When a (010)-oriented surface of monoclinic Ga2S3 in Cc, no. 9 (12.8 Å film) is calculated with HSE06@PBE, the calculated band gap is 2.76 eV. Measurements on bulk Ga2S3 (α, monoclinic, Cc) find an optical gap of 3.44 eV.

When a (110) film of Li (about 11 Å thick, with Cd for the outermost Li) is calculated with WC, the density of states within about 0.2 eV of the Fermi level is 0.525 states/eV per atom.

When a neutral Se-on-Te antisite (site 2 of 3) in W3MoSe5Te3 in P3m1 (36-atom cell) is calculated with rev-vdW-DF2, the calculated widest gap near the Fermi level is 0.334 eV and the calculated gap between filled and empty levels is 0.334 eV.

When a (10-10)-oriented surface of MoP in P63/mmc, no. 194 (11.1 Å film) is calculated with DFT (PBE), the density of states within about 0.2 eV of the Fermi level is 0.515 states/eV per atom.

We ran DFT (PBE) on a (11-20)-oriented surface of CrAgS2 in R3m, no. 160 (5.2 Å film) and found that its net moment is 0.75 μB per atom.

When a slab cut parallel to the (10-10) plane of TaN (about 8 Å thick) is calculated with HSE06 hybrid DFT, the calculated band gap is 0.00 eV.

We ran DFT (PBE) on a (110)-oriented surface of CoFeCrSi in F-43m, no. 216 (8.0 Å film) (remark: doubtful) and found that its work function is 4.72 eV.

When the (11-20) surface of MgZn4S4Se in R3m (7.8 Å film) is calculated with PET-MAD-S 1.6+D3(BJ) (machine-learned potential), the surface energy is 0.61 J/m².

We ran DFT (PBEsol) on ScInGa2N4 in P2/m and found that its highest zone-centre vibration of the computed cell is 606.2 cm⁻¹.

When the (11-20) surface of SnGe in P3m1 (4.3 Å film, hydrogen-capped) is calculated with DFT (PBEsol), the distance between the film's outermost nuclei other than H is 2.380 Å and the shortest distance between two atoms other than H is 2.434 Å.

We ran optB88-vdW on a (001)-oriented surface of scheelite-type WBaO4 (12.9 Å film) and found that its electron affinity is 2.39 eV.

We ran DFT (PBE) on neutral hydrogen at an interstitial site in CoMoSi in F-43m, no. 216 (24-atom cell) and found that its largest shift of a host atom is 0.161 Å.

When a 2D slab of ordered InSe0.5S0.5 in R3m, no. 160 (4 layers) is calculated with PBE+D3(BJ), the cleavage energy is 0.30 J/m².

We ran DFT (PBE) on a (11-20)-oriented surface of ordered ZnSe0.5Te0.5 in R3m, no. 160 (6.3 Å film) and found that its electron affinity is 3.72 eV.

When Mg2Ge3O8 in C2/m is calculated with DFT (PBEsol), the calculated smallest direct gap is 3.602 eV.

We ran PET-OMat-S (machine-learned potential) on a platinum substitutional on palladium in AuPd in R-3m, no. 166 (under +1% of biaxial strain in the (0001) plane ({111} on the underlying cubic axes), 1 in 16) and found that its substitution energy is 0.19 eV.

When SbAsTa2O8 in Pnn2, no. 34 is calculated with MACE-MPA-0 (machine-learned potential), the highest zone-centre vibration of the computed cell is 904.7 cm⁻¹.

We ran DFT (PBE) on a calcium substitutional on rubidium (site 1 of 2) in Sn2Rb2O3 in R-3m, no. 166 (1 in 8) and found that its lattice constant a is 6.175 Å, its lattice constant c is 15.19 Å, its mean distance from the doped site to its 6 nearest neighbours is 2.736 Å and its change in volume per atom is -3.931 %.

We ran AM05 on the (010) surface of CoFe in P21/m (5.9 Å film) and found that its calculated band gap is 0.00 eV. When bulk CoFe (phase not stated) is measured, the band gap is 0 eV (metallic, no gap).

When AlB3As4 in P-43m, no. 215 is calculated with r²SCAN+rVV10, the calculated band gap is 1.02 eV.

We ran r2SCAN meta-GGA on a (100)-oriented surface of TaScO4 in I-4m2, no. 119 (5.9 Å film) and found that its mean distance to the nearest neighbour is 1.935 Å, its distance between the film's outermost nuclei is 4.997 Å and its shortest distance between two atoms is 1.836 Å.

We ran HSE06@PBE on a sheet of Sb2SeTe2 in R3m (1 layer) (remark: doubtful) and found that its electron affinity is 3.81 eV.

When ordered PbSn0.5Ge0.5Cl4 in Pm, no. 6 is calculated with HSEsol, the calculated band gap is 3.74 eV.

When PdNiGe in P4/nmm is calculated with DFT (PBE), the density of states within about 0.2 eV of the Fermi level is 0.164 states/eV per atom.